Computed values

gaseous InMe2(iBu), name: isobutyldimethylindium; ωB97X-D3(BJ); zero-point vibrational energy (ZPVE) 5.241 eV
reaction of Sc(OH)2(H2O)–NHSc(OH)2(H2O) (model compound for ScN) with HF and the H3O⁺ ion that cleaves the Sc–N linkage in water, 3 further explicit waters, etchant at 1 mol/L, its parts already together, a path on which the metal first binds the new group; LC-ωPBE-D3(BJ)/SMD//B3LYP-D4 (remark: this method missed its lab check; the change with temperature is unreliable; rough, as its top isn't a saddle; the metal has fewer neighbors than in many solids, so may react far more easily than its film; the metal may hold too few waters; ωB97M-V's barriers on metals are below measured ones; forms with a further bridge, which can be much lower, were left out); per-bond log10 TST rate (rate in s⁻¹) for 1 M preassociated etchant at T = 80 °C 2.4
SiH4 adsorbed on Si(100)-(2×1), with one Cl on each dimer atom, coverage 0.85 per nm², intact; RPA@PBEsol//r2SCAN+rVV10 (remark: not checked against measurements); adsorption energy (negative if bound) -0.11 eV
CH2NH* → CH2* + NH* on Mo(110); harmonic transition-state theory on r2SCAN+rVV10//rev-vdW-DF2 (remark: the same calculation in rev-vdW-DF2 missed its lab check on barriers); log₁₀ of the forward rate constant k_f (s⁻¹) at 200 °C 5.8; log₁₀ of the forward rate constant k_f (s⁻¹) at 300 °C 7.1; log₁₀ of the forward rate constant k_f (s⁻¹) at 400 °C 8.1; log10(k_rev/s⁻¹) at 300 °C, per site at unit coverages -4.4; log10 of the reaction probability per gas-surface collision at 300 °C 0.0
adsorbate-free W(100), one impact of a neutral 15 eV He atom, incident along the normal, on a line that passes 1.29 Å from W at the top and 1.64 Å from W at the top, slab at 0 K, at the moment of the greatest force on the projectile; PBEsol on r2SCAN geometries (remark: not checked against measurements; one trajectory, not a mean); system potential energy measured from that of the unperturbed target and the free projectile 11.03 eV
gas-phase dissociation SiF3(NHMe) → SiF2(NHMe) + F; B2GP-PLYP-D3(BJ)//ωB97X-D3(BJ) (remark: not checked against measurements); bond dissociation energy at 0 K 6.95 eV
gaseous CoH2, name: cobalt dihydride; PBE0-D3(BJ)//ωB97X-D3(BJ) (remark: not checked against measurements); AIE (cation rearranges) 7.43 eV; vertical electron affinity 1.34 eV; EA_ad 1.36 eV; anion VDE 1.35 eV
La2O3 (P-3m1), A-type structure, in shear on (0001) along [-12-10], other stresses relaxed; DFT (r2SCAN) (remark: the indices depend on the axes' setting, which may be turned 180° about c from the usual one); separation of the lanthanum–oxygen neighbours most extended by the load when sheared to 0% strain 2.726 angstrom; separation of the lanthanum–oxygen neighbours most extended by the load when sheared to 1.4% strain 2.764 angstrom; separation of the lanthanum–oxygen neighbours most extended by the load when sheared to 3.5% strain 2.823 angstrom; separation of the lanthanum–oxygen neighbours most extended by the load when sheared to 7% strain 2.930 angstrom; separation of the lanthanum–oxygen neighbours most extended by the load when sheared to 10.5% strain 3.047 angstrom; separation of the lanthanum–oxygen neighbours most extended by the load when sheared to 14% strain 3.181 angstrom